DFT results

Task: estimate the r2SCAN meta-GGA result for NbCoRhGa in F-43m.
Answer: wavelength (dip in reflectance) 720 nm and reflectance (dip in reflectance) 51 %

Q: What does r2SCAN meta-GGA give for Al1 Ge4 Ni15 in P4/mmm, No. 123?
A: The plasma frequency is 1.81 eV, the rms Fermi velocity is 1.61 ×10⁵ m/s, the resistivity times mean free path is 30.0 ×10⁻¹⁶ Ω m², the lowest plasma frequency is 1.52 eV, the highest plasma frequency is 1.94 eV and the resistivity times mean free path along best axis is 25.4 ×10⁻¹⁶ Ω m².

Q: What does r2SCAN+rVV10 shifted to the HSE06 gap give for Cl8 Cu1 Na1 Sc2 in P-1, No. 2?
A: The calculated onset above band gap is 0.55 eV, the onset of direct absorption at 10 per μm is 3.19 eV, the direct absorption at 589 nm is 0.00 per μm and the efficiency of an ideal solar cell 0.5 μm thick by direct absorption is 3.3 %.

Q: What does r2SCAN shifted to the HSE06 gap give for Na4SnO3 in Cc?
A: The onset of direct absorption at 1 per μm is 3.12 eV, the calculated onset above band gap is 0.50 eV, the onset of direct absorption at 10 per μm is 3.17 eV, the direct absorption at 589 nm is 0.00 per μm and the efficiency of an ideal solar cell 0.5 μm thick by direct absorption is 4.2 %.

Task: estimate the r2SCAN+rVV10 result for C5H5N2NaO4 in P-1, No. 2.
Answer: electrons per atom (filled shells, C 2p) 2.5, band centre from the valence band top (filled shells, C 2p) -5.39 eV, electrons per atom (filled shells, O 2p) 4.6, band centre from the valence band top (filled shells, O 2p) -4.08 eV, electrons per atom (filled shells, N 2p) 2.7 and band centre from the valence band top (filled shells, N 2p) -5.32 eV

Q: What does r2SCAN+rVV10 give for Ba2 Cd1 Pu1 S5 in Cmc21, No. 36?
A: The electrons per atom (filled shells, Ba 5p) is 6.0, the band centre from the valence band top (filled shells, Ba 5p) is -11.87 eV, the electrons per atom (filled shells, Cd 4d) is 10, the band centre from the valence band top (filled shells, Cd 4d) is -7.68 eV, the electrons per atom (filled shells, Pu 6d) is 2.4 and the electrons per atom (filled shells, Pu 5f) is 5.1.

Task: estimate the r2SCAN meta-GGA result for Ca4YIn5 in P4/mmm.
Answer: wavelength (dip in reflectance) 700 nm and reflectance (dip in reflectance) 58 %

Task: estimate the r2SCAN+rVV10 result for CH7N7O4 in Pc.
Answer: mean Bader charge (C) 1.84 e, mean Bader charge (H) 0.48 e, mean Bader charge (O) -0.51 e and mean Bader charge (N) -0.45 e

Q: What does r2SCAN shifted to the HSE06 gap give for La2 O6 Pt1 Zn1 in C2/m, No. 12?
A: The onset of direct absorption at 1 per μm is 3.82 eV, the calculated onset above band gap is 0.46 eV, the onset of direct absorption at 10 per μm is 4.10 eV, the direct absorption at 589 nm is 0.00 per μm and the efficiency of an ideal solar cell 0.5 μm thick by direct absorption is 0.3 %.

Task: estimate the r2SCAN meta-GGA result for Eu1 Ge1 Pd2 in Pnma, No. 62.
Answer: volume 19 Å³ per atom

Q: What does r2SCAN meta-GGA give for Co1 Ga8 Sm2 in P4/mmm, No. 123?
A: The elastic constant (C11) is 164 GPa, the elastic constant (C12) is 43.7 GPa, the elastic constant (C13) is 42.9 GPa, the elastic constant (C33) is 162 GPa, the elastic constant (C44) is 48.0 GPa and the elastic constant (C66) is 49.6 GPa.

Task: estimate the r2SCAN meta-GGA result for Mn1 Pd14 W1 in P4/mmm, No. 123.
Answer: mean Bader basin volume (W) 13.6 Å³, mean Bader basin volume (Mn) 10.5 Å³ and mean Bader basin volume (Pd) 15.3 Å³